DFT results

tetragonal In<sub>2</sub>S<sub>3</sub> [I4<sub>1</sub>/amd], Ge<sub>S</sub> center | the study of a defect (r2SCAN, against HSE06's band edges) | ΔH<sub>f</sub> of the defect at E<sub>F</sub> = E<sub>VBM</sub> + E<sub>g</sub>/2 on its energetically preferred site, in its most favorable growth limit -0.15 eV